Calculated properties

phenol adsorbed on bare NiSi(010), in the setting Pnma, whose b is the shortest axis, coverage 0.89 per nm², intact; r2SCAN+rVV10 (remark: the thin slab distorts; the surface is metastable, as it has a lower form); shortest bond from adsorbate C to surface Ni: 2.13 Å; shortest bond from adsorbate C to surface Si: 1.97 Å; largest C-C bond length change, adsorbed minus free molecule: 0.139 Å; largest Δr(C–O) upon adsorption: -0.033 Å; largest Δr(O–H) upon adsorption: 0.011 Å
CH2OH on the (111) surface of nickel; rev-vdW-DF2; shortest C–Ni bond length between adsorbate and surface: 2.01 Å; shortest O–Ni bond length between adsorbate and surface: 2.09 Å; maximum C–H bond distance in the adsorbate: 1.12 Å; C–O bond length in the adsorbate: 1.46 Å; O–H bond length in the adsorbate: 0.98 Å
CH3N(CH3)CCH2 adsorbate on the Al/Ni-terminated NiAl(110) facet; rev-vdW-DF2; shortest C–Ni bond length between adsorbate and surface: 2.06 Å; shortest C–Al bond length between adsorbate and surface: 2.05 Å; shortest N–Al bond length between adsorbate and surface: 2.08 Å; carbon–carbon bond length in the adsorbate: 1.40 Å; maximum C–N bond distance in the adsorbate: 1.49 Å
CH3CC adsorbed on Ni-terminated δ-Ni2Si(100) (axes b < a < c); rev-vdW-DF2; shortest C–Ni bond length between adsorbate and surface: 1.84 Å; longest C-C bond length in the adsorbate: 1.47 Å; C–H bond length in the adsorbate: 1.10 Å